Simulation summary

Crystal & Symmetry & Functional & Remark & ΔE$_{mix}$ vs. I41/amd SmCrO$_4$ and I41/amd SmMoO$_4$ [meV/atom] \\
\hline
MoCrSm$_2$O$_8$ & I-4m2 & DFT-PBEsol & doubtful: the cell and its end members may not have kept one structure & -7.679 \\